Calculated properties

compound & space group & case & functional & remark & principal ¹⁹⁵Pt hyperfine value (smallest in size) [MHz] & principal ¹⁹⁵Pt hyperfine value (middle in size) [MHz] & principal ¹⁹⁵Pt hyperfine value (largest in size) [MHz] & core-polarization part of the isotropic ¹⁹⁵Pt hyperfine coupling [MHz] \\
\hline
IGZO & No. 10 & $\mathrm{Pt_{Ga}}$, Ga and Zn ordered in rows, charge +2, spin 1/2, about C1 symmetry, nucleus: Pt with 5 O at 1.85 to 2.03 Å, part of the defect and with the most spin & HSE06 & transition-metal guests' couplings missed their lab check; much of the isotropic part may be the PAW potential's error; the orbital term is left out, and may be large & -596 & -836 & -1482 & -916 \\